Simulation summary

Crystal & Space group & Method & Average electron effective mass [m₀] \\
\hline
RbBaCl3 & R-3 & PBEsol+D3 & 0.44 \\